Task: estimate the GGA-PBEsol result for alpha-cristobalite silicon(IV) oxide (001) (thickness t = 8.8 Å).
Answer: E_vac − E_VBM 8.1 eV
When SiO2 (amorphous) is measured, the ionisation energy is 9.4 eV.